Computed values

Calculations on W3Te5O (Cm, #8) with r²SCAN+rVV10 yield a ΔHf of -0.3 eV atom⁻¹.
Calculations on Cu3Sn2Pb (R32, #155) with N12 yield a ΔHf of 0.0 eV atom⁻¹.
With DFT (LDA), we obtain for CaNi2As2 (I4/mmm, #139) (remark: doubtful: it includes the strain energy of another functional's geometry) a ΔHf of -0.7 eV atom⁻¹.
Calculations on TiMoC (Pmn21, #31) with DFT (r2SCAN) yield a ΔHf of -0.6 eV atom⁻¹.
Calculations on AgBTeSe (I212121) with optB88-vdW (remark: doubtful: it includes the strain energy of another functional's geometry) yield a ΔHf of 0.1 eV atom⁻¹.
Calculations on RbGaTe2 (I4/mcm) with hybrid DFT (HSE06) yield a ΔHf of -0.8 eV atom⁻¹.
With DFT (r2SCAN), we obtain for Pb2Zn3Se4Te (R3m, #160) a ΔHf of -0.6 eV atom⁻¹.
With DFT (r2SCAN), we obtain for PtNiSi2 (P4mm, #99) a ΔHf of -0.5 eV atom⁻¹.
Calculations on frankdicksonite (BaF2) (initial structure: fluorite) with DFT (r2SCAN) yield a ΔHf of -4.2 eV atom⁻¹. Experiment gives it a formation enthalpy of -1207.1 kJ/mol (298 K).
With PET-OMAD-S (machine-learned potential), we obtain for TiSi3C4 (R3m) a ΔHf of -0.2 eV atom⁻¹.
With rev-vdW-DF2, we obtain for Ca2PdIn (P4/mmm) (remark: doubtful: it includes the strain energy of another functional's geometry) a ΔHf of -0.6 eV atom⁻¹.
With PET-OMAD-S (machine-learned potential), we obtain for TiNb2Pt (Ama2) a ΔHf of -0.5 eV atom⁻¹.
With DFT (PBEsol), we obtain for K3ClBr2 (P-3m1) a ΔHf of -1.9 eV atom⁻¹.
With MS-PBEl, we obtain for TaNbCu3Al3 (P4mm) a ΔHf of -0.1 eV atom⁻¹.
With DFT (r2SCAN), we obtain for BaMn2SbAs (I4mm, #107) (remark: not the ground state; doubtful: it relaxed to a cell whose proportions differ from the given one's by over 8%) a ΔHf of -0.7 eV atom⁻¹.
Calculations on LuOBr (P4/nmm, #129) with DFT (PBEsol) yield a ΔHf of -3.0 eV atom⁻¹.
Calculations on Ga2Al2PN3 (R3m, #160) with PET-MAD-S 1.6 (machine-learned potential) yield a ΔHf of -0.8 eV atom⁻¹.
Calculations on WRuNi2 (I4/mmm, #139) with DFT (r2SCAN) yield a ΔHf of 0.0 eV atom⁻¹.
Calculations on InGaAlN3 (Cmc21) with DFT (PBEsol) yield a ΔHf of -0.6 eV atom⁻¹.
With DFT (r2SCAN), we obtain for Fr3TeS (P-6, #174) a ΔHf of -1.1 eV atom⁻¹.
Calculations on InGa6Sb7 (R3m) with DFT (PBEsol) yield a ΔHf of -0.1 eV atom⁻¹.
With r²SCAN+D3(BJ)-ATM, we obtain for Ba2CdIn2O6 (C2/m, #12) a ΔHf of -1.9 eV atom⁻¹.
Calculations on Cd3AlGa2Sb3Te3 (Cm, #8) with PET-MAD-S 1.6 (machine-learned potential) yield a ΔHf of -0.4 eV atom⁻¹.
Calculations on Sc2PdCuAl4 (Amm2) with DFT (PBEsol) yield a ΔHf of -0.6 eV atom⁻¹.